First-principles data

At the HISS level, ScNi4Zn (F-43m, #216) (-0.75% biaxial strain in the (001) plane) shows a calculated bandgap energy of 0.0 eV.

At the OFR2 level, Ti4Al3 (P6/mmm, #191) (+2% uniaxial strain along [11-20], other dimensions held) shows a density of states N(E) averaged over approximately EF ± 0.2 eV of 0.576 states/eV per atom.

According to v2-sregTM, FeCo2Rh (I-4m2, #119) (on the lattice of FeIr2Rh) has a net magnetization of 1.9 Bohr magnetons per atom.

According to PBEsol+DMFT, LaNi4Ge (Cmmm, #65) has a largest persistent d-electron local moment in the paramagnet of 0.076 μB, a maximum instantaneous local moment of a d shell of 1.012 μB and a quasiparticle mass renormalization of 1.352.

At the PBEsol level, Sn4Ge5Si5 (R3m) (+2% biaxial strain in the (0001) plane, other dimensions held) shows a strain-induced change in total energy of 9.123 meV per atom and an avg. in-plane stress (+ = tension) of 2.891 GPa.

At the SevenNet-l3i5 (machine-learned potential) level, YLu2As3 (I4/mmm) (remark: without LO-TO splitting) shows a maximum zone-center phonon frequency (no LO-TO splitting) of 172 cm^-1.

According to PBEsol, layered LiCrO2 (R-3m) (+1.6% uniaxial strain along [0001], other dimensions held) (remark: not the ground state) has a net magnetization of 0.8 Bohr magnetons per atom.

According to r2SCAN+rVV10, CoTeCl (C2/m) has a mass per unit volume of 5.727 g cm⁻³, a mean nearest-neighbour distance of 2.397 Å, a lattice parameter along the a axis of 13.09 Å, a unit-cell edge length b of 3.502 Å, a unit-cell parameter c of 6.284 Å and a β (conventional cell) of 116.7 degrees.

According to MACE-MPA-0 (machine-learned potential), CdZrO3 (Pnma) (on the lattice of CaZrO3) has a Hill shear modulus of 62.41 GPa, an E_VRH of 164.5 GPa, a ν (Hill average) of 0.318, a longitudinal sound speed in the polycrystalline material of 6.115 km/s, a polycrystalline transverse sound velocity of 3.159 km/s and a Debye temperature (elastic) of 443.7 K.

At the r2SCAN level, Hf4InGaN2 (P-6m2) shows a density of states N(E) averaged over approximately EF ± 0.2 eV of 0.288 states/eV per atom.

At the r2SCAN level, BaCuPS4 (I-4, #82) shows a conduction-band effective mass of 1.54 m_0.

At the PBEsol level, Mn2Fe3Co2 (I4mm, #107) (remark: doubtful) shows a mean atomic volume of 10 A^3/atom.

At the HSE06 level, RbFeO6I (P312, #149) (at 5 GPa) shows a mean atomic volume of 14 A^3/atom.

At the r2SCAN level, C26H12Br4FeO2S12 (C2/c, #15) (+2% biaxial strain in the (001) plane) shows a calculated bandgap energy of 0.0 eV.

At the LDA level, SnZn3 (Pm-3m, #221) shows a formation enthalpy of 0.2 eV atom⁻¹.

At the r2SCAN level, Ti2CdI4 (C2/m, #12) shows a lattice parameter along the a axis of 19.97 Å, a unit-cell edge length b of 3.735 Å, a unit-cell parameter c of 6.679 Å, a mass per unit volume of 4.773 g cm⁻³, a mean nearest-neighbour distance of 2.930 Å and a β (conventional cell) of 91.43 degrees.